At the ωB97M-V//ωB97X-D3(BJ) level, the gas-phase dissociative ionization e⁻ + GeMe3(acac) → GeMe2(acac)⁺ + CH3 + 2 e⁻ (acac: acetylacetonato) (remark: not checked against measurements) shows a thermochemical threshold energy at 0 K of 7.59 eV. According to r2SCAN+rVV10, adsorbed NH2 on an isolated S-deficient MoS2 monolayer, one out of every 16 upper-face S atoms being absent (undissociated, 0.72 molecules/nm²) has a shortest bond from adsorbate N to surface Mo of 2.18 Å, a shortest hydrogen bond (N-H···S, from the adsorbate's H to the acceptor) of 2.67 Å and a largest change in N-H bond length on adsorption of -0.008 Å. At the HSE06 (relaxed in HSE06) level, amorphous InGaZnO4 with an O vacancy, quenched at a rate of 270 K/ps (168-atom supercell, sample 3, EF at the CBM, referenced to ½O2) (remark: a learned potential made the glass; not checked against measurements; corrected for the glass's own relaxation) shows a lowest formation energy plus long-range migration barrier (charge +2) of 3.70 eV. According to a collision-limit estimate on CCSD(T)//PBE0-D3(BJ), the gas-phase reaction Ta(NEt)I3 → Ta(NEt)I2 + I (remark: not checked against measurements) has a log10 of an upper bound on the high-pressure rate constant in s⁻¹ (200 °C) of -19.2, a log10 of an upper bound on the high-pressure rate constant in s⁻¹ (300 °C) of -12.7 and a log10 of an upper bound on the high-pressure rate constant in s⁻¹ (400 °C) of -8.2.